DFT results

a single Mo adatom on two layers of pseudomorphic Ru on Pt(111) was studied in transition-state theory on r2SCAN+rVV10 (remark: not checked against measurements; the program warned about an electronic state; the added element's arrangement is assumed), where its per-path rate constant for hopping in the lowest-barrier direction at 25 °C equals 30 s⁻¹, its per-path rate constant for hopping in the lowest-barrier direction at 100 °C equals 5000 s⁻¹, its per-path rate constant for hopping in the lowest-barrier direction at 250 °C equals 1.7e+06 s⁻¹ and its per-path rate constant for hopping in the lowest-barrier direction at 400 °C equals 4.5e+07 s⁻¹.

an isolated Mn adatom on Al(100) was studied in transition-state theory on PBEsol with r2SCAN+rVV10's prefactor (remark: the same calculation in r2SCAN+rVV10 missed its lab check on barriers), where its per-path rate constant for hopping in the lowest-barrier direction at 25 °C equals 6.7e-06 s⁻¹, its per-path rate constant for hopping in the lowest-barrier direction at 100 °C equals 0.027 s⁻¹, its per-path rate constant for hopping in the lowest-barrier direction at 250 °C equals 360 s⁻¹ and its per-path rate constant for hopping in the lowest-barrier direction at 400 °C equals 68000 s⁻¹.

Within transition-state theory on r2SCAN+rVV10, a single adatom of Co on Ru(0001) with one quarter of its top-layer sites taken by Pd (remark: not checked against measurements; the added element's arrangement is assumed) is found to have a per-path rate constant for hopping in the lowest-barrier direction at 25 °C of 13000 s⁻¹, a per-path rate constant for hopping in the lowest-barrier direction at 100 °C of 620000 s⁻¹, a per-path rate constant for hopping in the lowest-barrier direction at 250 °C of 5e+07 s⁻¹ and a per-path rate constant for hopping in the lowest-barrier direction at 400 °C of 5.8e+08 s⁻¹.

an isolated Pd adatom on Ir(100) was studied in transition-state theory on RPBE with r2SCAN+rVV10's prefactor (remark: the same calculation in r2SCAN+rVV10 missed its lab check on barriers), where its per-path rate constant for hopping in the lowest-barrier direction at 25 °C equals 1.0 s⁻¹, its per-path rate constant for hopping in the lowest-barrier direction at 100 °C equals 320 s⁻¹, its per-path rate constant for hopping in the lowest-barrier direction at 250 °C equals 230000 s⁻¹ and its per-path rate constant for hopping in the lowest-barrier direction at 400 °C equals 8.7e+06 s⁻¹.

Within transition-state theory on r2SCAN+rVV10 with RPBE's prefactor, a single adsorbed Co atom on Co(0001) surface-alloyed with Cr to 25% of the top layer (remark: not checked against measurements; the added element's arrangement is assumed) is found to have a per-path rate constant for hopping in the lowest-barrier direction at 25 °C of 3.4 s⁻¹, a per-path rate constant for hopping in the lowest-barrier direction at 100 °C of 870 s⁻¹, a per-path rate constant for hopping in the lowest-barrier direction at 250 °C of 480000 s⁻¹ and a per-path rate constant for hopping in the lowest-barrier direction at 400 °C of 1.6e+07 s⁻¹.